Computed values

At the r²SCAN level, the F-C pair (F_{i}–C_{Si}) in diamond cubic Si (charge -1, Cs but nearly C2v symmetry, local vibrational mode: the highest of 3) shows a fractional contribution of the defect's carbon atom to the kinetic energy of the mode of 0.85, a fractional contribution of the defect's fluorine atom to the kinetic energy of the mode of 0.06, a higher of the kinetic energy distribution (KED) fractions for the 2 silicon atoms 1.97 Å from the defect's carbon of 0.04, a lesser of the fractional contributions to the mode kinetic energy from the 2 Si neighbours 1.97 Å away from the C of the defect of 0.04 and a displacement angle θ relative to ⟨100⟩ (defect C) of 1 deg.

At the r²SCAN level, the P-C pair (P_{Si}–C_{Si}) in 4H-SiC (4H polytype, charge +1, C1 symmetry, local vibrational mode: the 3rd highest of 7, mostly of atoms other than the defect's C and P, in a phonon gap) shows a proportion of the vibrational mode's kinetic energy localised on the carbon neighbour with the greater share among the 2 at 1.68 Å from the defect's carbon of 0.21, a fraction of the mode's kinetic energy on a C atom 1.84 Å from the defect's P atom of 0.16, a fractional contribution to the mode kinetic energy from one C neighbor 1.67 Å from the defect's C of 0.10, a fractional contribution to the mode kinetic energy from one C neighbor 1.72 Å from the defect's C of 0.06, a mode localisation by kinetic energy fraction on the more weakly participating of 2 C neighbours 1.68 Å from the defect's C of 0.04 and a fraction of the mode's kinetic energy on a C atom 1.82 Å from the defect's P atom of 0.02.

At the r²SCAN level, the Mg-C pair (Mg_{Al}–C_{O}) in α-Al2O3 (charge +1, C1 symmetry, local vibrational mode: the only one) (remark: may lie within the host's longitudinal optical band) shows a fractional contribution of the defect's carbon atom to the kinetic energy of the mode of 0.58, a normalized kinetic energy distribution (KED) weight in the mode for a neighboring O atom 1.55 Å away from the defect's C of 0.12, a normalized kinetic energy distribution (KED) weight in the mode for a neighboring O atom 2.15 Å away from the defect's Mg of 0.06, a normalized kinetic energy distribution (KED) weight in the mode for a neighboring Al atom 2.01 Å away from the defect's C of 0.06, a normalized kinetic energy distribution (KED) weight in the mode for a neighboring O atom 1.59 Å away from the defect's C of 0.06 and an angle of the mode eigenvector to the crystallographic c axis at the defect's carbon atom of 24 deg.

According to r²SCAN, the H-Ge pair (H_{i}–Ge_{Si}) in β-Si3N4 [P63/m] (charge +1, C1 symmetry, local vibrational mode: the 2nd highest of 4, a bend or wag of H across its bond to N) has a fractional contribution of the defect's hydrogen atom to the kinetic energy of the mode of 0.93, a normalized kinetic energy distribution (KED) weight in the mode for a neighboring N atom 1.07 Å away from the defect's H of 0.04 and an angle of the mode eigenvector to the crystallographic c axis at the defect's hydrogen atom of 90 deg.

At the r²SCAN level, the N-H pair (N_{i}–H_{i}) in wurtzite GaN [P63mc] (charge 0, C1 symmetry, local vibrational mode: the 8th highest of 8, in a phonon gap) shows a normalized kinetic energy distribution (KED) weight in the mode for a neighboring N atom 1.02 Å away from the defect's H of 0.52, a fraction of the mode's kinetic energy on a Ga atom 1.86 Å from the defect's N atom of 0.13, a fractional contribution of the defect's nitrogen atom to the kinetic energy of the mode of 0.11, a fractional contribution of the defect's hydrogen atom to the kinetic energy of the mode of 0.04, a fraction of the mode's kinetic energy on a Ga atom 1.87 Å from the defect's N atom of 0.03 and a kinetic energy distribution (KED) fraction for one gallium atom in the vicinity of the defect of 0.03.

At the r²SCAN level, Si on Hf's site in HfSiO4 [I41/amd] (charge 0, Cs symmetry, local vibrational mode: the highest of 4, mostly of atoms other than the defect's Si, in a phonon gap) (remark: the structure may be metastable in r2SCAN) shows a normalized kinetic energy distribution (KED) weight in the mode for a neighboring O atom 1.74 Å away from the defect's Si of 0.12, a largest single-atom fractional contribution to the kinetic energy of the mode among 3 nearby silicon atoms of 0.10, a fraction of the mode's kinetic energy on an O atom 1.79 Å from the defect's Si (larger fraction of 2 such atoms) of 0.09, a fractional contribution to the mode kinetic energy from one Si neighbor 2.55 Å from the defect's Si of 0.08, a mode kinetic energy fraction on O at 1.79 Å from the defect Si atom (lower value of 2 such neighbors) of 0.08 and a normalized kinetic energy distribution (KED) weight in the mode for a neighboring O atom 1.89 Å away from the defect's Si of 0.06.

At the r²SCAN level, the H-vacancy pair (H_{i}–V_{O}) in HfZrO4 [Pc] (polar orthorhombic phase, Hf and Zr in alternate (001) planes, charge -3, at a 3-fold site of O, C1 symmetry, local vibrational mode: the highest of 3) shows a fractional contribution of the defect's hydrogen atom to the kinetic energy of the mode of 0.99.

According to r²SCAN, the N-C pair (N_{O}–C_{Si}) in quartz (SiO2) [P3221] (charge -1, C1 symmetry, local vibrational mode: the highest of 4, shared by the defect's C and N) (remark: the structure may be metastable in r2SCAN) has a fractional contribution of the defect's nitrogen atom to the kinetic energy of the mode of 0.60, a fractional contribution of the defect's carbon atom to the kinetic energy of the mode of 0.29 and an angle of the mode eigenvector to the crystallographic c axis at the defect's nitrogen atom of 48 deg.

According to r²SCAN, the H-H pair (H_{i}–H_{i}) in alpha-Ge (at the measured lattice, charge 0, Cs symmetry, local vibrational mode: the 3rd highest of 4, mainly a rattling of the whole H2 molecule) (remark: the cell may be too small) has a fractional contribution to the mode's kinetic energy from the defect's other hydrogen atom of 0.59, a KE(H)/KE(mode) for one of the defect's two H atoms of 0.40 and an angular deviation from ⟨110⟩ of the motion of the other atom of the defect's hydrogen pair of 14 deg.

At the r²SCAN level, the B-B pair (B_{Mg}–B_{Mg}) in B1 MgO (charge 0, C2 symmetry, local vibrational mode: the 4th highest of 6, shared by the defect's B and B) (remark: the structure may be metastable in r2SCAN) shows a normalized kinetic energy distribution (KED) weight in the mode for a neighboring O atom 1.60 Å away from the defect's B of 0.02, a normalized kinetic energy distribution (KED) weight in the mode for a neighboring O atom 1.61 Å away from the defect's B of 0.02 and an angular deviation from ⟨110⟩ of the motion of the other atom of the defect's boron pair of 20 deg.

According to r²SCAN, interstitial H in BN [F-43m] (charge +1, Cs symmetry, local vibrational mode: the 2nd highest of 2, a bend or wag of H across its bond to N) has a fractional contribution of the defect's hydrogen atom to the kinetic energy of the mode of 0.75, a normalized kinetic energy distribution (KED) weight in the mode for a neighboring N atom 1.00 Å away from the defect's H of 0.11, a fraction of the mode's kinetic energy on a B atom 1.40 Å from the defect's H atom of 0.09 and a displacement angle θ relative to ⟨100⟩ (defect H) of 11 deg.

At the r²SCAN level, N on O's site next to Zn on Ga's site in InGaZnO4 [P2/m] (Ga and Zn ordered in rows, charge +3, C1 symmetry, local vibrational mode: the 3rd highest of 3, mostly of atoms other than the defect's N) (remark: may lie within the host's longitudinal optical band) shows a fraction of the mode's kinetic energy on an O atom 1.36 Å from the defect's N (larger fraction of 2 such atoms) of 0.43, a mode kinetic energy fraction on O at 1.36 Å from the defect N atom (lower value of 2 such neighbors) of 0.42 and a fractional contribution of the defect's nitrogen atom to the kinetic energy of the mode of 0.07.

According to r²SCAN, the H-Si pair (H_{i}–Si_{Zr}) in m-ZrO2 (charge -1, C1 symmetry, local vibrational mode: the highest of 6, mainly a stretch of Si-H) has a fractional contribution of the defect's hydrogen atom to the kinetic energy of the mode of 0.97 and a fractional contribution of the defect's silicon atom to the kinetic energy of the mode of 0.03.

At the r²SCAN level, N on S's site in 2H-MoS2 [P63/mmc] (2H polytype, at the measured lattice, charge 0, C3v symmetry, local vibrational mode: the 3rd highest of 3, mostly of atoms other than the defect's N, in a phonon gap) shows a higher of the kinetic energy distribution (KED) fractions for the 2 molybdenum atoms 2.00 Å from the defect's nitrogen of 0.20, a lesser of the fractional contributions to the mode kinetic energy from the 2 Mo neighbours 2.00 Å away from the N of the defect of 0.20 and a fraction of the mode's kinetic energy on a Mo atom 2.01 Å from the defect's N atom of 0.18.

According to r²SCAN, the H-Si pair (H_{i}–Si_{Ga}) in beta-Ga2O3 [C2/m] (charge 0, at a 4-fold site of Ga, C1 symmetry, local vibrational mode: the 5th highest of 5, mainly a stretch of O-Si) (remark: may lie within the host's longitudinal optical band) has a fraction of the mode's kinetic energy on an O atom 1.70 Å from the defect's Si (larger fraction of 2 such atoms) of 0.31, a fractional contribution of the defect's silicon atom to the kinetic energy of the mode of 0.17, a mode kinetic energy fraction on O at 1.70 Å from the defect Si atom (lower value of 2 such neighbors) of 0.07 and a normalized kinetic energy distribution (KED) weight in the mode for a neighboring O atom 1.73 Å away from the defect's Si of 0.02.

According to r²SCAN, P on Se's site next to interstitial H in 2H-WSe2 [P63/mmc] (2H polytype, at the measured lattice, charge 0, C3v symmetry, local vibrational mode: the 3rd highest of 4) has a fractional contribution of the defect's phosphorus atom to the kinetic energy of the mode of 0.84, a squared amplitude of the normalized mass-weighted eigenvector on a W atom 2.38 Å from the defect P, largest of 3 such values of 0.04, a 2nd largest fractional contribution to the mode kinetic energy among the 3 W neighbours 2.38 Å away from the P of the defect of 0.04, a 3rd largest fractional contribution to the mode kinetic energy among the 3 W neighbors 2.38 Å away from the P of the defect of 0.04, a fractional contribution of the defect's hydrogen atom to the kinetic energy of the mode of 0.03 and an angle of the mode eigenvector to the crystallographic c axis at the defect's phosphorus atom of 0 deg.

According to r²SCAN, the C-C pair (C_{O}–C_{O}) in c-In2O3 (charge +4, C1 symmetry, local vibrational mode: the 5th highest of 6 found about its light atoms, shared by the defect's C and C) (remark: further local modes may be missing) has a kinetic energy distribution (KED) fraction of the mode for the defect C nearest O of 0.41, a mode kinetic energy fraction on the defect C closest to C of 0.39, a fraction of the mode's kinetic energy on an O atom 1.34 Å from the defect's C (larger fraction of 2 such atoms) of 0.10, a mode kinetic energy fraction on O at 1.34 Å from the defect C atom (lower value of 2 such neighbors) of 0.08 and an angle of the vibration direction to a ⟨111⟩ axis for the defect's carbon atom nearest to oxygen of 7 deg.

According to r²SCAN, the H-C pair (H_{i}–C_{O}) in monoclinic HfO2 [P21/c] (charge +3, at a 3-fold site of O, C1 symmetry, local vibrational mode: the 5th highest of 5, an asymmetric O-C-O stretch) has a fractional contribution of the defect's carbon atom to the kinetic energy of the mode of 0.63, a normalized kinetic energy distribution (KED) weight in the mode for a neighboring O atom 1.45 Å away from the defect's C of 0.21 and a normalized kinetic energy distribution (KED) weight in the mode for a neighboring O atom 1.43 Å away from the defect's C of 0.11.

According to r²SCAN, an interstitial H atom (H_{i}) in zincite (ZnO) (charge +1, C3v symmetry, local vibrational mode: the 2nd highest of 3, a bend or wag of H across its bond to O, 2-fold degenerate) has a fractional contribution of the defect's hydrogen atom to the kinetic energy of the mode of 0.67 and a normalized kinetic energy distribution (KED) weight in the mode for a neighboring O atom 0.97 Å away from the defect's H of 0.13.

According to r²SCAN, the N-Cl pair (N_{S}–Cl_{S}) in tungstenite (WS2) [P63/mmc] (2H polytype, at the measured lattice, charge 0, C3v symmetry, local vibrational mode: the 3rd highest of 3, mostly of atoms other than the defect's N, in a phonon gap) has a squared amplitude of the normalized mass-weighted eigenvector on a W atom 2.00 Å from the defect N, largest of 3 such values of 0.27, a 2nd largest fractional contribution to the mode kinetic energy among the 3 W neighbours 2.00 Å away from the N of the defect of 0.27, a 3rd largest fractional contribution to the mode kinetic energy among the 3 W neighbors 2.00 Å away from the N of the defect of 0.24 and a fractional contribution of the defect's nitrogen atom to the kinetic energy of the mode of 0.02.

At the r²SCAN level, the vacancy-Si pair (V_{In}–Si_{In}) in zinc-blende InP [F-43m] (charge -2, Cs symmetry, local vibrational mode: the highest of 6 found about its light atoms, mainly a stretch of P-Si) (remark: further local modes may be missing) shows a fractional contribution of the defect's silicon atom to the kinetic energy of the mode of 0.61, a fraction of the mode's kinetic energy on a P atom 2.25 Å from the defect's Si atom of 0.31, a fraction of the mode's kinetic energy on a P atom 2.33 Å from the defect's Si atom of 0.04 and a displacement angle θ relative to ⟨111⟩ (defect Si) of 15 deg.

At the r²SCAN level, an interstitial B atom (B_{i}) in zinc-blende SiGe (an ordered alloy, charge -1, Cs symmetry, local vibrational mode: the 2nd highest of 5 found about its light atoms) (remark: the defect has a further local mode, which wasn't calculated; may depend on the cell's size and k-points) shows a fractional contribution of the defect's boron atom to the kinetic energy of the mode of 0.80, a higher of the kinetic energy distribution (KED) fractions for the 2 silicon atoms 2.03 Å from the defect's boron of 0.10, a lesser of the fractional contributions to the mode kinetic energy from the 2 Si neighbours 2.03 Å away from the B of the defect of 0.10 and a displacement angle θ relative to ⟨110⟩ (defect B) of 0 deg.